DFT results

We ran DSH on Mg2SnSiN4 (space group I-42m) (+1% uniaxial strain along [001]) and found that its computed E_g (direct) is 3.749 eV and its median ħω of optical transitions is 9.357 eV.